First-principles data

Task: estimate the r2SCAN+rVV10 result for Fm-3m Ir2P(100) on P-3m1 Ba3MgNb2O9(01-11).
Answer: shortest distance across 2.12 Å and interface dipole 0.36 eV

Q: What does r2SCAN with HSE06 band edges give for the ScP–ZnO(000-1) interface (remark: this method failed its lab check)?
A: The electron barrier is 0.80 eV and the hole barrier is 1.70 eV.

Q: What does r2SCAN+rVV10 with HSE06 band edges give for t-ZrO2(001)/orthorhombic Si2N2O(110)?
A: The valence offset (film less substrate) is -1.49 eV and the conduction offset (film less substrate) is -2.45 eV.

Task: estimate the r2SCAN+rVV10 result for rhombohedral GaBO3(10-11) grown on hexagonal Na3P(10-10).
Answer: work of separation 1.14 J/m², shortest distance across 1.85 Å and interface dipole 1.37 eV

Q: What does HSE06 give for Bi-doped MoSi2(110)/Si(111) interface (Bi on Si site) (areal density 1.95 × 10¹⁴ cm⁻²) (remark: the contact is strongly strained; a lone dopant may differ; an idealized interface; the same calculation in r2SCAN failed its lab check)?
A: The segregation energy (from the interior of Si) is -1.08 eV, the segregation energy (from the interior of MoSi2) is -3.84 eV and the partition energy (inside MoSi2 less inside Si) is 2.76 eV.

Task: estimate the r2SCAN+rVV10 result for cubic CaSe(100) grown on tetragonal AgInSe2(101).
Answer: work of separation 0.36 J/m², shortest distance across 2.77 Å and interface dipole -1.03 eV

Task: estimate the r2SCAN with HSE06 band edges result for the BeAu–Si(110) interface (remark: this method failed its lab check).
Answer: electron barrier 0.76 eV and hole barrier 0.36 eV

Q: What does r2SCAN+rVV10 give for M-LiTa3O8(010) grown on hexagonal AlN(10-10)?
A: The work of separation is 2.58 J/m², the shortest distance across is 1.83 Å and the interface dipole is -0.33 eV.

Task: estimate the HSE06 with spin–orbit coupling result for an In0.75Al0.1875Ga0.0625As/In0.0625Al0.9375Sb heterostructure on AlAs0.125Sb0.875(001).
Answer: electron barrier from the first layer into the second 1.161 eV, hole barrier from the first layer into the second -0.299 eV, calculated first layer's gap 0.529 eV and calculated second layer's gap 1.391 eV

Task: estimate the r2SCAN+rVV10 result for cubic SrPd2(111) grown on ε-GaSe(0001) (remark: this method failed a lab check: work of separation).
Answer: work of separation 0.88 J/m²

Task: estimate the r2SCAN+rVV10 result for t-HfO2(001) grown on tetragonal Ba3SiO5(001).
Answer: work of separation 1.37 J/m², shortest distance across 1.93 Å and interface dipole 3.67 eV

Task: estimate the r2SCAN+rVV10 result for monoclinic La2SiO5(010) grown on rutile-type IrO2(110) (remark: this method missed its lab check).
Answer: static permittivity of the film along the normal 14.7

Task: estimate the r2SCAN with hybrid band edges result for amorphous Si0.9Ti0.1O1.71N0.19 on GaN (remark: a learned potential made the glass).
Answer: hole barrier 1.283 eV

Task: estimate the r2SCAN with HSE06 band edges result for the VRh3–GaAs(100) interface (remark: this method failed its lab check).
Answer: electron barrier 0.63 eV and hole barrier 0.60 eV

Task: estimate the r2SCAN+rVV10 result for cubic LaSb(100) grown on zinc-blende BN(110) (remark: this method failed a lab check: work of separation).
Answer: work of separation 0.51 J/m²

Q: What does r2SCAN with hybrid band edges give for amorphous Al0.9Pr0.1O1.5 on GaN (remark: a learned potential made the glass; 4f levels left out)?
A: The hole barrier is 1.192 eV.